Calculated properties

According to DFT-LDA, BeCd3Hg3S7 (R3m) has an average volume per atom of 22.9 Å^3/atom.
According to hybrid DFT (HSE06), a sheet of SnSe (remark: doubtful) has a VBM depth below vacuum of 6.71 eV.
At the rev-vdW-DF2 level, CaHfAs2 (R-3m) (+1% biaxial strain in the (0001) plane) shows an average volume per atom of 23.1 Å^3/atom.
At the GFN1-xTB (tight binding) level, In4PAs3 (R3m) (+1.2% uniaxial strain along [11-20]) shows an elastic strain energy of 0.572 meV/atom and a σ (uniaxial, tension positive) of 0.558 GPa.